Calculated properties

* tetragonal Co-Ni-Pt compound Co3NiPt4 (I4/mmm, #139): r²SCAN + SOC Pt orbital moment for magnetization along the c axis 0.089 μ_B, m_L(Ni) with spins along the a direction 0.035 μ_B, m_L(Pt) with spins along the a direction 0.093 μ_B
* Hf6MnAl2 (P-62m): r²SCAN + SOC Mn orbital moment for magnetization along the c axis -0.032 μ_B